Calculations on NbP (P63/mmc) (started as NiAs type) with PET-OMAD-S (machine-learned potential) yield an E − E(I41md) of 63.65 meV per atom.

Calculations on NbAs (niobium monoarsenide) (P63/mmc, hexagonal) with PW91 (remark: doubtful: it includes the strain energy of another functional's geometry) yield an E − E(I41md) of 56.62 meV per atom.